Calculated properties

compound & system & functional & remark & result \\
\hline
adsorbed CHCCHCO on Co(0001) & - & r²SCAN+rVV10//rev-vdW-DF2 & the same calculation in rev-vdW-DF2 missed its lab check & E$_{ads}$ (negative if bound) -4.01 eV; ΔE$_{form}$ with CH$_{4}$, H$_{2}$O and H$_{2}$ gases as the energy reference 5.48 eV \\
atomic O adsorbed on amorphous SiO2 with 4.1 F per nm² & coverage 0.69 per nm² & RPBE-D3//r²SCAN+rVV10 & not checked against measurements; distant slab atoms move, so it may depend on the cell's size; one small patch, and a learned potential made the glass; the surface is metastable, as it has a lower form; a bond of the surface opens & adsorption energy E$_{ads}$ (negative = exothermic) -1.62 eV; adsorption energy referenced to half a gas-phase O$_{2}$ molecule 1.28 eV \\
adsorbed SiH$_{4}$ on unpassivated Ge(100) with a p(2×2) buckled-dimer reconstruction & coverage 0.78 per nm², intact & HSE06-D3//r²SCAN+rVV10 & the same calculation in r2SCAN+rVV10 missed its lab check & adsorption energy E$_{ads}$ (negative = exothermic) -0.48 eV \\
AlCl3 adsorbed on NH2/NH3-terminated GaN(0001), 3 NH2 and 1 NH3 per 4 top Ga atoms & non-dissociative adsorption, θ = 0.95 nm⁻² & ωB97M-V//r²SCAN+rVV10 & not checked against measurements; the slab has an unscreened polarization field; counts from the monomer, though the vapour can be largely dimers & adsorption energy E$_{ads}$ (negative = exothermic) -1.88 eV \\
Hf(MeCp)2Me(OMe) adsorbed on W(110), with half a layer of O in threefold hollows (2×1) & coverage 0.59 per nm², intact & vdW-DF2 & not checked against measurements; at best metastable, as a reacted form is lower in r2SCAN+rVV10 & adsorption energy E$_{ads}$ (negative = exothermic) -0.82 eV \\
O$_{3}$ on the hydroxylated (001) facet of anatase-phase TiO$_{2}$ carrying 4.7 terminal OH groups per nm² & coverage 0.78 per nm², intact & rev-vdW-DF2//r²SCAN+rVV10 & not checked against measurements; the real surface's reconstruction is left out & adsorption energy E$_{ads}$ (negative = exothermic) -0.26 eV \\
Al(C$_{2}$H$_{5}$)$_{2}$I* on γ-TiAl(110) with Al termination & - & rev-vdW-DF2 & this method missed its lab check; some starts fell apart, so it may be short-lived & E$_{ads}$ (negative if bound) -1.48 eV; E$_{f}$ (vs. Al(s), CH$_{4}$(g), HI(g), H$_{2}$(g)) 0.35 eV \\
I2 adsorbed on Si-terminated hexagonal MoSi2(10-11) & - & optB88-vdW//rev-vdW-DF2 & the same calculation in rev-vdW-DF2 missed its lab check; some starts fell apart, so it may be short-lived & E$_{ads}$ (negative if bound) -1.00 eV; E$_{f}$ (vs. HI(g), H$_{2}$(g)) -1.04 eV \\
Sn(NMe2)4 adsorbed on bare InP(110) & coverage 0.68 per nm², intact & r²SCAN+rVV10 & this method missed its lab check; partly dissociated, with a bond stretched by over 18%; at best metastable, as a reacted form is lower in r2SCAN+rVV10 & adsorption energy E$_{ads}$ (negative = exothermic) -2.30 eV \\
atomic O adsorbed on a-Al$_{2}$O$_{3}$ with 7.2 OH nm⁻² & coverage 0.90 per nm² & rev-vdW-DF2//r²SCAN+rVV10 & not checked against measurements; one small patch, and a learned potential made the glass; the surface is metastable, as it has a lower form; at best metastable, as a reacted form is lower in r2SCAN+rVV10; a bond of the surface opens & adsorption energy E$_{ads}$ (negative = exothermic) -2.16 eV; adsorption energy referenced to half a gas-phase O$_{2}$ molecule 0.92 eV \\
SiF$_{4}$/β-Si$_{3}$N$_{4}$(0001) with 6.0 OH and 6.0 NH per nm² & coverage 0.67 per nm², intact & ωB97M-V//r²SCAN+rVV10 & not checked against measurements; the surface is metastable, as it has a lower form & adsorption energy E$_{ads}$ (negative = exothermic) -0.38 eV \\
Cl2 adsorbed on hydroxylated bixbyite Y2O3(111), with 3.1 bridging OH per nm² & coverage 0.52 per nm², intact & RPBE-D3//r²SCAN+rVV10 & not checked against measurements; partly dissociated, with a bond stretched by over 18% & adsorption energy E$_{ads}$ (negative = exothermic) -1.02 eV \\
CF3COOH adsorbed on amorphous Si2N2O with 1.7 NH2, 3.4 OH and 3.4 NH per nm² & coverage 0.85 per nm², intact & HSE06-D3//r²SCAN+rVV10 & not checked against measurements; one small patch, and a learned potential made the glass; the surface is metastable, as it has a lower form; at best metastable, as a reacted form is lower in r2SCAN+rVV10 & adsorption energy E$_{ads}$ (negative = exothermic) -0.99 eV \\
BuOH adsorbed on amorphous HfO2 with 6.7 OH per nm² & coverage 0.84 per nm², intact & HSE06-D3//r²SCAN+rVV10 & not checked against measurements; one small patch, and a learned potential made the glass & adsorption energy E$_{ads}$ (negative = exothermic) -1.43 eV \\
hexafluorobutadiene adsorbed on Ru(0001), with a full layer of H in fcc hollows & coverage 0.99 per nm², intact & r²SCAN+rVV10 & not checked against measurements; at best metastable, as a reacted form is lower in r2SCAN+rVV10 & adsorption energy E$_{ads}$ (negative = exothermic) -0.60 eV \\
benzaldehyde adsorbed on hydroxylated monoclinic ZrO2(-111), with 4.5 bridging OH per nm² & coverage 0.75 per nm², intact & RPBE-D3//r²SCAN+rVV10 & not checked against measurements; a bond of the surface opens & adsorption energy E$_{ads}$ (negative = exothermic) -1.01 eV \\
H$_{2}$O adsorbed on a silicon-terminated CoSi$_{2}$(111) slab precovered with 10.8 oxygen atoms per nm² & 1.12 nm² cell & RPBE//rev-vdW-DF2 & the same calculation in rev-vdW-DF2 missed its lab check on clean surfaces; the surface itself rearranges; the layer rearranges into a lower form than its reference; the layer has a lower arrangement that the search missed; may include a further rebuilding of the surface & E$_{ads}$ (negative if bound) -0.44 eV; change in adsorbate binding energy from the clean surface (positive = weakened, negative = strengthened) -0.41 eV \\
SiMe3(NEt2) adsorbed on Si0.5Ge0.5(100)-(2×1), with one H on each dimer atom & coverage 0.82 per nm², intact & HSE06-D3//r²SCAN+rVV10 & not checked against measurements; one random arrangement of the alloy & adsorption energy E$_{ads}$ (negative = exothermic) -0.72 eV \\
AlMe2(OiPr) adsorbed on Ir(111), with a quarter layer of O in fcc hollows (2×2) & coverage 0.98 per nm², intact & vdW-DF2 & not checked against measurements; counts from the monomer, though the vapour can be largely dimers; at best metastable, as a reacted form is lower in r2SCAN+rVV10 & adsorption energy E$_{ads}$ (negative = exothermic) -1.65 eV \\
SiMe3(OMe) adsorbed on bare Mo(110) & coverage 0.89 per nm², intact & RPA@PBEsol//r²SCAN+rVV10 & not checked against measurements & adsorption energy E$_{ads}$ (negative = exothermic) -0.64 eV \\
Co(iPr-dad)2 adsorbed on Al/Co-terminated CoAl(110) & iPr-dad: 1,4-diisopropyl-1,4-diazabutadiene & RPBE//rev-vdW-DF2 & the same calculation in rev-vdW-DF2 missed its lab check & E$_{ads}$ (negative if bound) 1.26 eV; E$_{f}$ (vs. Co(s), CH$_{4}$(g), NH$_{3}$(g), H$_{2}$(g)) 20.88 eV \\
Al(CH2CHCH2)I2 adsorbed on Al/Ni-terminated NiAl(110) & - & optB88-vdW//rev-vdW-DF2 & the same calculation in rev-vdW-DF2 missed its lab check; a bond is so stretched that an adsorbate may be little more than its pieces; some starts fell apart, so it may be short-lived & E$_{ads}$ (negative if bound) -2.27 eV; E$_{f}$ (vs. Al(s), CH$_{4}$(g), HI(g), H$_{2}$(g)) -1.07 eV \\
H$_{2}$O on hydroxylated SrO-terminated tetragonal SrTiO$_{3}$(001) with 3.3 μ2-OH (Sr–OH–Sr) and 3.3 lattice OH per nm² & coverage 0.83 per nm², intact & ωB97M-V//r²SCAN+rVV10 & not checked against measurements; the real surface's reconstruction is left out; the surface is metastable, as it has a lower form & adsorption energy E$_{ads}$ (negative = exothermic) -0.90 eV \\
adsorbed N$_{2}$ on a bare β-Ga$_{2}$O$_{3}$ (010) surface & coverage 0.73 per nm², intact & ωB97M-V//r²SCAN+rVV10 & the surface is metastable, as it has a lower form & adsorption energy E$_{ads}$ (negative = exothermic) -0.37 eV \\